DFT results

Within PBEsol + Boltzmann transport, LuOs2 (P63/mmc) (remark: the same calculation in r2SCAN missed its lab check; the mean free path is too short for Boltzmann transport to be reliable) is found to have a phonon-limited resistivity at 295 K (along a) of 91.6 μΩ cm, a phonon-limited resistivity at 295 K (along c) of 37.8 μΩ cm and a phonon-limited resistivity at 295 K (averaged over directions) of 62.1 μΩ cm.
A Ga atom (bonded to 4 O at 1.81 to 1.88 Å) (the higher in coupling of 2 such) in a-InGaZnO (In:Ga:Zn = 3:1:2) (pristine structure from quench run 7) was studied in DFT-r2SCAN (remark: such values missed their lab check; a learned potential made the glass), where its quadrupole coupling C_Q of ⁷¹Ga equals 13.3 MHz and its field-gradient asymmetry η equals 0.82.